r2SCAN+rVV10 gives the band of the bend of NH bonded to Mo and N (mixed with the motion of the slab's own bonds; the lower in wavenumber of 2 such; 2 modes per cell) at the reacting site after the step N-MoF5* + N2H4 → N-MoF4(NHNH2)* + HF (earlier: MoF6 binds at N-H and loses F as HF; one surface proton had also moved) on NH₂/NH-terminated β-Si₃N₄(0001) (6.0 NH₂ nm⁻², 6.0 NH nm⁻²) (1.5 nm² supercell) (remark: such values missed their lab check in r2SCAN+rVV10; the product may have lower forms; less sure, as it couples to atoms that were held) a position of the band's lowest-lying mode in the harmonic approximation of 661 cm^-1 and a ν̃_harm of the band's highest-wavenumber component of 690 cm^-1. r2SCAN+rVV10 gives the band of the antisymmetric C-H stretch of CH3 bonded to Si (6 modes per cell) at the reacting site before the step SiMe3* → SiMe2* + Me* (earlier: SiMe3(NMe2) dissociates at its bond to NMe2) on Al(111) with no preadsorbed species (1.1 nm² supercell) (remark: such values missed their lab check in r2SCAN+rVV10) a position of the band's lowest-lying mode in the harmonic approximation of 3059 cm^-1 and a ν̃_harm of the band's highest-wavenumber component of 3102 cm^-1. r2SCAN+rVV10 predicts that the band of the antisymmetric Hf-N stretch of N bonded to two C and Hf (mixed with the rock of CH3 bonded to N; skeletal bend at N bonded to two C and Hf; 2 modes per cell) at the reacting site after the step O-H* + Hf(NMe2)4 → O-Hf(NMe2)3* + HNMe2 on AlN(10-10), with one OH on each top Al and one H on each top N (0.9 nm² cell) (remark: noisy force constants; the product may have lower forms) has a position of the band's lowest-lying mode in the harmonic approximation of 524 cm^-1 and a ν̃_harm of the band's highest-wavenumber component of 528 cm^-1. r2SCAN+rVV10 gives the band of the bend of OH bonded to two Al (2 modes per cell) at the reacting site before the step O-H* + O-Hf(OH)3* → (O)2Hf(OH)2* + H2O (earlier: HfCl4 binds at O-H and loses Cl as HCl, then H2O replaces the grafted group's Cl with OH, releasing HCl (three times)) on hydroxylated α-Al2O3(0001), with 15.3 bridging OH per nm² (1.4 nm² cell) (remark: such values missed their lab check in r2SCAN+rVV10) a position of the band's lowest-lying mode in the harmonic approximation of 974 cm^-1 and a ν̃_harm of the band's highest-wavenumber component of 1001 cm^-1.